Relaxed structures from a DFT study of F on O's site next to Sr on La's site in LaAlO3 (R-3c)

They can include metastable forms and reference structures, such as a clean host or a free molecule. Learned potentials proposed many of the starting structures, and made any amorphous part.

A periodic cell (Al32FLa31O95Sr, charge +1, net moment 1 μB), relaxed in HSEsol:
160
Lattice="0 0 -12.9794 0 -12.2856 4.3265 -10.6397 6.1428 4.3265" pbc="T T T"
O -1.303 -0.689 -11.797
Al -2.661 -1.539 -10.812
Al -5.318 3.069 -10.808
O -1.358 -2.443 -9.79
O -4.007 2.17 -9.795
La -5.317 0 -9.732
La -0.058 0.009 -9.718
O -2.626 -0.106 -9.578
Al -5.307 -3.07 -8.653
Al -0.004 -3.042 -8.677
Al -2.66 -7.681 -8.647
Al -10.634 6.139 -8.632
O -0.024 -10.648 -7.715
O -2.658 -6.034 -7.719
O -5.333 -1.436 -7.713
O -0.052 -1.429 -7.714
O -8 3.164 -7.745
La -0.015 -6.191 -7.582
La -7.974 -1.55 -7.566
La -5.3 3.055 -7.563
O -3.97 -8.348 -7.472
O -1.307 -8.324 -7.498
O -6.599 -3.769 -7.473
O -3.908 -3.697 -7.518
La -2.654 -1.522 -7.548
O -9.282 0.849 -7.48
O -3.961 0.846 -7.476
O -6.624 0.897 -7.5
O -1.215 -3.784 -7.449
Al -7.971 -4.611 -6.482
Al -2.643 -4.623 -6.473
Al -10.633 -0.005 -6.487
Al -5.317 -0.005 -6.485
Al -7.972 4.523 -6.54
O -1.345 -10.069 -5.485
O -6.673 -5.51 -5.455
O -4.014 -5.461 -5.497
O -1.36 -5.534 -5.462
O -9.329 -0.901 -5.464
O -6.671 -0.852 -5.489
O -4.015 -0.904 -5.462
O -1.358 -0.841 -5.485
O -6.665 3.728 -5.496
O -9.308 3.761 -5.475
La -2.664 -7.679 -5.406
La -5.306 -3.074 -5.408
La -7.962 1.504 -5.417
O -7.954 -3.175 -5.267
O -2.62 -3.179 -5.254
O -10.61 1.436 -5.259
O -5.31 1.433 -5.257
O -5.313 -7.791 -5.233
Al -2.66 -10.747 -4.318
Al -5.321 -6.142 -4.312
Al -0.001 -6.139 -4.324
Al -7.975 -1.54 -4.324
Al -2.657 -1.531 -4.314
O -2.679 -9.108 -3.39
O -5.321 -4.499 -3.395
O -0.028 -4.493 -3.396
O -7.999 0.09 -3.378
O -2.681 0.108 -3.389
La -7.974 -4.59 -3.275
O -1.306 -11.379 -3.172
La -0.012 -9.212 -3.225
O -3.963 -6.78 -3.172
La -2.652 -4.612 -3.236
O -9.282 -2.239 -3.157
O -6.625 -2.187 -3.177
O -1.296 -2.161 -3.169
La -5.305 -0.015 -3.244
O -9.295 2.398 -3.184
O -6.685 2.372 -3.184
O -9.275 -6.766 -3.11
O -6.643 -6.795 -3.104
O -1.297 -6.832 -3.148
O -3.961 -2.218 -3.146
Al -2.653 -7.683 -2.158
Al -10.631 -3.088 -2.156
Al -5.32 -3.084 -2.156
Al -2.67 1.527 -2.153
Al -7.959 1.516 -2.132
O -4.006 -8.538 -1.161
O -9.31 -4.023 -1.153
O -6.685 -3.982 -1.177
O -1.348 -3.925 -1.16
O -9.351 0.708 -1.195
O -4.01 0.659 -1.165
La -2.655 -10.747 -1.075
O -1.353 -8.576 -1.141
La -5.252 -6.148 -1.067
O -4.009 -3.973 -1.139
La -7.976 -1.521 -1.098
La -2.658 -1.531 -1.078
O -6.669 0.634 -1.14
O -1.35 0.632 -1.139
O -9.352 5.268 -1.096
La -10.635 3.124 -1.031
F -7.959 -6.254 -0.919
O -2.653 -6.249 -0.928
O -10.593 -1.652 -0.929
O -5.323 -1.659 -0.92
O -7.962 2.962 -0.922
Al -5.339 -9.199 -0.003
Al -2.654 -4.607 0.006
Al -5.315 -0.001 0.009
Al -7.977 -4.519 0.06
O -5.3 -7.576 0.943
O -0.008 -7.578 0.937
O -2.67 -2.968 0.939
O -7.99 -2.924 0.926
O -5.323 1.652 0.925
La -2.664 -7.691 1.097
O -1.305 -5.253 1.15
O -6.632 -5.238 1.13
La -5.303 -3.071 1.102
La -0.011 -3.096 1.08
O -9.273 -0.609 1.138
La -7.97 1.541 1.103
La -2.663 1.533 1.085
O -4.011 -9.87 1.167
O -1.322 -9.894 1.171
Sr -7.963 -7.649 1.157
O -9.281 -5.272 1.151
O -3.966 -5.285 1.173
O -6.616 -0.666 1.187
O -3.961 -0.638 1.15
O -9.282 3.922 1.183
Al -10.625 -6.142 2.164
Al -5.327 -6.146 2.165
Al -7.974 -1.524 2.17
Al -10.634 3.07 2.177
O -9.333 -2.385 3.149
La -5.329 -9.186 3.249
La -0.005 -9.221 3.241
O -6.64 -6.973 3.215
O -3.997 -7.033 3.186
O -1.342 -7.005 3.166
La -2.669 -4.62 3.237
O -6.675 -2.443 3.188
O -4.012 -2.381 3.156
La -10.634 -0.004 3.246
O -9.333 2.155 3.179
O -6.666 2.201 3.156
La -7.977 -4.621 3.259
O -2.653 -9.324 3.4
O -10.62 -4.703 3.392
O -5.287 -4.703 3.39
O -7.96 -0.115 3.406
O -10.602 4.495 3.422
Al -7.975 -7.673 4.329
Al -10.638 -3.069 4.327
Al -7.977 1.522 4.323
O -7.995 -6.04 5.285
La -10.633 -6.135 5.416
La -5.32 -6.148 5.408
O -6.63 -8.318 5.491
O -9.282 -3.716 5.474
La -7.975 -7.672 7.547
O -9.324 -5.462 7.508

A periodic cell (Al32FLa31O95Sr), relaxed in HSEsol:
160
Lattice="0 0 -12.9794 0 -12.2856 4.3265 -10.6397 6.1428 4.3265" pbc="T T T"
O -1.324 -0.658 -11.812
O -1.33 -2.422 -9.817
O -3.99 2.185 -9.811
La -2.658 -4.607 -9.732
La -0.059 -0.008 -9.721
O 0 -4.711 -9.588
O -2.643 -0.112 -9.577
Al -2.658 -7.678 -8.647
Al -2.66 1.537 -8.649
O -7.981 3.179 -7.767
O -0.013 -10.635 -7.733
O -2.661 -6.031 -7.728
O -5.332 -1.426 -7.726
O -0.042 -1.429 -7.721
La -7.978 -1.545 -7.56
La -2.655 -1.547 -7.556
La -5.304 3.053 -7.562
O -3.988 -8.325 -7.477
O -1.327 -8.327 -7.482
O -6.646 -3.736 -7.49
O -3.991 -3.723 -7.487
O -1.336 -3.732 -7.493
O -9.304 0.885 -7.483
O -6.646 0.891 -7.485
O -3.984 0.874 -7.492
Al -2.658 -4.612 -6.488
Al -10.634 0 -6.488
Al -5.321 0 -6.488
Al -7.978 4.527 -6.549
O -1.329 -10.097 -5.486
O -6.653 -5.492 -5.475
O -3.989 -5.496 -5.487
O -1.329 -5.507 -5.492
O -9.31 -0.882 -5.48
O -6.651 -0.876 -5.482
O -3.996 -0.89 -5.484
O -1.34 -0.874 -5.486
O -9.307 3.746 -5.506
O -6.653 3.74 -5.505
La -2.658 -7.672 -5.414
La -5.312 -3.067 -5.412
La -7.978 1.542 -5.383
La -2.658 1.536 -5.406
O -7.975 -3.176 -5.26
O -5.31 1.431 -5.261
O -5.335 -7.796 -5.23
O -2.653 -3.186 -5.246
Al -10.633 -6.142 -4.315
Al -5.322 -6.142 -4.315
Al -7.978 -1.535 -4.324
Al -2.658 -1.535 -4.321
Al -10.627 3.077 -4.321
Al -5.329 3.077 -4.321
O -2.661 -9.103 -3.401
O -5.31 -4.492 -3.407
O -0.015 -4.488 -3.411
O -7.981 0.093 -3.387
O -2.661 0.112 -3.402
La -7.978 -4.586 -3.274
O -1.325 -11.397 -3.165
La -0.012 -9.218 -3.226
O -3.987 -6.794 -3.161
O -1.327 -6.801 -3.161
La -2.652 -4.608 -3.244
O -9.303 -2.204 -3.16
O -6.648 -2.198 -3.162
O -3.984 -2.191 -3.154
O -1.323 -2.176 -3.153
La -10.636 0.008 -3.242
La -5.32 0.007 -3.242
O -9.33 2.369 -3.17
O -6.621 2.363 -3.168
Sr -7.978 4.564 -3.187
O -9.289 -6.762 -3.113
O -6.662 -6.768 -3.111
Al -2.656 -7.682 -2.162
Al -10.634 -3.081 -2.159
Al -5.322 -3.081 -2.159
Al -7.978 1.543 -2.167
Al -2.658 1.531 -2.162
Al -10.626 6.136 -2.166
O -3.991 -8.559 -1.166
O -1.332 -8.561 -1.156
O -9.294 -4.015 -1.173
O -6.666 -4.01 -1.175
O -3.992 -3.96 -1.158
O -1.331 -3.952 -1.16
O -6.656 0.645 -1.151
O -3.992 0.642 -1.167
O -1.332 0.641 -1.158
O -9.305 0.65 -1.153
La -5.256 -6.151 -1.068
La -7.978 -1.5 -1.098
La -2.658 -1.529 -1.088
La -10.624 3.086 -1.099
O -9.335 5.279 -1.114
F -7.975 -6.263 -0.912
O -2.667 -6.255 -0.924
O -10.615 -1.664 -0.912
O -5.335 -1.664 -0.912
O -7.975 2.96 -0.924
Al -2.656 -4.606 0.004
Al -10.636 0 0.004
Al -5.32 0 0.004
Al -7.978 -4.522 0.055
O -5.28 -7.572 0.932
O -2.661 -2.96 0.926
O -7.981 -2.921 0.916
O -5.307 1.654 0.915
La -2.661 -7.69 1.097
O -9.303 -5.253 1.139
O -6.649 -5.247 1.138
La -5.304 -3.075 1.101
La -0.012 -3.09 1.091
La -7.978 1.535 1.082
La -2.664 1.535 1.082
La -10.636 6.137 1.076
O -3.976 -9.869 1.158
O -1.321 -9.872 1.168
O -3.987 -5.26 1.163
O -1.327 -5.263 1.159
O -3.984 -0.652 1.163
O -9.308 -0.635 1.178
O -6.643 -0.641 1.18
O -9.3 3.944 1.172
Al -5.329 -6.15 2.16
Al -7.978 -1.528 2.173
Al -2.66 -1.539 2.164
Al -10.636 3.068 2.165
Al -5.32 3.068 2.165
La -5.331 -9.199 3.227
La -0.004 -9.209 3.241
O -6.625 -7 3.211
O -3.981 -7.023 3.169
O -1.325 -7.026 3.167
La -7.978 -4.631 3.249
O -9.309 -2.423 3.161
O -6.652 -2.429 3.162
O -3.989 -2.411 3.168
La -10.636 0.002 3.244
La -5.32 0.002 3.244
O -9.314 2.165 3.157
O -6.647 2.171 3.155
O -2.657 -9.329 3.407
O -10.638 -4.711 3.392
O -5.311 -4.711 3.392
O -7.975 -0.124 3.42
O -10.614 4.49 3.423
Al -7.978 -7.677 4.318
Al -10.634 -3.073 4.327
Al -5.322 -3.073 4.327
Al -7.978 1.524 4.323
O -7.981 -6.039 5.273
O -10.63 -1.426 5.254
La -5.32 -6.149 5.402
O -6.65 -8.335 5.496
O -9.304 -3.729 5.487
Al -7.978 -4.609 6.49
La -7.978 -7.671 7.535
O -9.307 -5.485 7.503
